Computed values

r2SCAN+rVV10 predicts that La2HgI6 in P-31m has a main component Vzz of the EFG tensor at Hg of 0.30 ×10²¹ V/m² and an EFG asymmetry parameter η at the Hg site of 0.00.